{"formula": "tetragonal HfZrN2O", "sg": "I4mm", "xc": "MS-B86bl", "remark": "doubtful: it includes the strain energy of another functional's geometry", "excess enthalpy over a mechanical mixture of I4/mmm Hf2N2O and I4/mmm Zr2N2O [meV atom⁻¹]": 0.863}
{"formula": "HfZr7N8O4", "sg": "Imm2", "xc": "DFT (r2SCAN)", "excess enthalpy over a mechanical mixture of I4/mmm Hf2N2O and I4/mmm Zr2N2O [meV atom⁻¹]": 0.355}